Simulation summary

Ta2PtSe7 (space group C2/m, #12) by r2SCAN+rVV10 → modulus of rigidity (G) 24 GPa, E-modulus 59 GPa
Mg2ScO2(BO3) (space group P2/m) by DFT-r2SCAN → modulus of rigidity (G) 90 GPa, E-modulus 228 GPa
Cs2Zn2BeTe4 (space group Ibam) by DFT-r2SCAN → modulus of rigidity (G) 14 GPa, E-modulus 34 GPa
Bi2CdSe4 (space group Fd-3m) by r2SCAN+rVV10 → modulus of rigidity (G) 13 GPa, E-modulus 37 GPa
BaGe (space group Cmcm, #63) by DFT-r2SCAN → modulus of rigidity (G) 20 GPa, E-modulus 50 GPa
La3Zn3As3N2 (space group Pmmn, #59) by r2SCAN+rVV10 → modulus of rigidity (G) 33 GPa, E-modulus 87 GPa
RbAgZrSeS2 (space group Pnma, #62) by DFT-r2SCAN → modulus of rigidity (G) 19 GPa, E-modulus 48 GPa
Ca8Ni15SiO24(O2)8 (space group Cm, #8) by r2SCAN+U → modulus of rigidity (G) 33 GPa, E-modulus 88 GPa